DFT-LDA gives CsAgF₂ (space group P4/mmm, No. 123) a direction-averaged hole mass mh (harmonic mean) of 1.844 m0.

DFT (PBEsol) gives huntite-type LaFe₃B₄O₁₂ ((0001) biaxial strain, ε = -0.75%) (remark: not the ground state; doubtful) a direction-averaged hole mass mh (harmonic mean) of 3.234 m0.

mBJ predicts that Sn₂BiTaO₆ (space group Pmm2, No. 25) (remark: doubtful) has a direction-averaged hole mass mh (harmonic mean) of 1.015 m0.

PBEsol+D3(BJ) predicts that NaAu₃Se₂ (space group P-3m1, No. 164) has a direction-averaged hole mass mh (harmonic mean) of 0.321 m0, a Voigt–Reuss–Hill shear modulus of 9.66 GPa, an isotropic Young's modulus in the Voigt–Reuss–Hill (VRH) scheme of 26.56 GPa, an elastic constant C11 of 53.82 GPa and an elastic constant C12 of 45.74 GPa.

r2SCAN+D3(BJ) predicts that MgZnSn₂O₆ (space group R3, No. 146) ((0001) biaxial strain, ε = +1.5%) has a direction-averaged hole mass mh (harmonic mean) of 2.064 m0.

WC gives Ba₂ZrSnO₆ (space group Fm-3m, No. 225) a direction-averaged hole mass mh (harmonic mean) of 1.186 m0.

rSCAN predicts that tetragonal zirconia (pressure: 8 GPa) (remark: doubtful) has a direction-averaged hole mass mh (harmonic mean) of 1.083 m0.

r2SCAN+D3(BJ) predicts that an atomically thin sheet of gallium selenide (remark: doubtful) has a direction-averaged hole mass mh (harmonic mean) of 3.052 m0.

DFT (PBE) gives TiSiC₂ (space group P6₃mc, No. 186) ((11-20) biaxial strain, ε = +0.8%) a direction-averaged hole mass mh (harmonic mean) of 1.563 m0, a ΔE vs. the undeformed cell of 1.721 meV atom⁻¹ and a mean in-plane stress σ∥ (positive = tensile) of 2.975 GPa.

DFT (PBE) predicts that Be₄Se₃S₅ (space group P1, No. 1) has a direction-averaged hole mass mh (harmonic mean) of 1.082 m0.

optB88-vdW gives WMoS₄ (space group P-6m2, No. 187) ([11-20] axis strained uniaxially by -2%) a direction-averaged hole mass mh (harmonic mean) of 0.763 m0, a ΔE vs. the undeformed cell of 5.035 meV atom⁻¹ and a stress along the uniaxial loading direction (positive for tension) of -4.508 GPa.

TPSS gives wurtzite magnesium oxide (space group P6₃mc, No. 186) (using the ZnO cell parameters) a direction-averaged hole mass mh (harmonic mean) of 1.039 m0.

DFT (PBEsol) predicts that CdZn₄S₅ (space group P3m1, No. 156) has a direction-averaged hole mass mh (harmonic mean) of 0.598 m0.

As measured, TiO2 (anatase, I41/amd) has a hole mass of 0.8 m_e (298 K). GLLB-SC gives titanium dioxide-B a direction-averaged hole mass mh (harmonic mean) of 4.163 m0.

DFT (PBE) gives InGa₃N₄ (space group P3m1, No. 156) ([0001] axis strained uniaxially by -2.4%) a direction-averaged hole mass mh (harmonic mean) of 0.490 m0, a ΔE vs. the undeformed cell of 6.844 meV atom⁻¹ and a stress along the uniaxial loading direction (positive for tension) of -6.907 GPa.

vdW-DF-cx predicts that m-hafnium oxide has a direction-averaged hole mass mh (harmonic mean) of 2.286 m0.